First-principles data

Crystal  System  Functional  Wave number within the harmonic approximation [cm⁻¹]
ZnO (zinc(II) oxide)  H_i–Mg_Zn, charge +1, Cs symmetry, local vibrational mode: the 2nd highest of 7 found about its light atoms, a bend or wag of H across its bond to O  RPBE at r²SCAN's lattice  688